DFT results

With r2SCAN+rVV10, we obtain for Cu2SiS3(010)/CsH(110) a work of interfacial separation of 0.72 J m-2, a d_min (film–substrate) of 1.50 Å and an interface dipole barrier of 1.88 eV.

With r2SCAN, we obtain for a Cu2As/Ge(110) Schottky junction an interface energy E_int of 0.55 J m-2.

With r2SCAN+rVV10, we obtain for RbHoS2(0001)/Sb2Te2Se(0001) a work of interfacial separation of 0.23 J m-2, a d_min (film–substrate) of 3.88 Å and an interface dipole barrier of -1.92 eV.

With r2SCAN, we obtain for an Ir/β-Ga2O3(-201) Schottky junction an interface energy E_int of 2.51 J m-2.

Calculations on ScAl3(100)/VIr3(100) with r2SCAN+rVV10 yield a work of interfacial separation of 5.61 J m-2, a d_min (film–substrate) of 2.50 Å and a CPD of -0.63 eV.

With r2SCAN+rVV10, we obtain for bilayer Sb2Te3 a normal stiffness of 35.1 GPa/nm, an interlayer sliding stiffness of 17.4 GPa/nm and a vertical distance between the layers' facing surface atoms of 2.992 Å.

Calculations on crystalline AlRu on top of Al2O3, with 4.5 O/nm² at the interface with r2SCAN (remark: a learned potential made the glass) yield a work function Φ of the detached electrode of 4.924 eV and an unrelaxed W_sep of 2.261 J m-2.

With a dielectric-dependent hybrid + spin-orbit coupling, we obtain for the junction between β-Ga2O3 and β-AlxIn1−xGaO3 (x = 0.75), strained to β-Al0.75In0.25GaO3 (001) an electron barrier from the first layer into the second layer of 0.428 eV, a calculated E_g(first layer) of 5.039 eV and a calculated E_g(second layer) of 5.496 eV.

Calculations on Fm-3m LaN(100) on Pca21 PtGeSe(010) with r2SCAN+rVV10 with HSE06 band edges yield a hole barrier from the film into the substrate of 0.21 eV and an electron barrier from the substrate into the film of -0.04 eV.

With r2SCAN+rVV10, we obtain for 1L h-BN in contact with RuAl(110) an unrelaxed work of adhesion of 0.391 J m-2, an interfacial separation d_int of 3.42 Å, a work function Φ of the contact of 4.814 eV and a ΔE_vac on adding the sheet of -0.754 eV.

With r2SCAN+rVV10 with HSE06 band edges, we obtain for P63/mmc InGaO3(0001) on Fdd2 Sr3P4(100) a hole barrier from the film into the substrate of -3.06 eV and an electron barrier from the substrate into the film of -1.26 eV.

Calculations on a LaPd5/F-terminated diamond(001) Schottky junction with r2SCAN yield an interface energy E_int of -3.27 J m-2.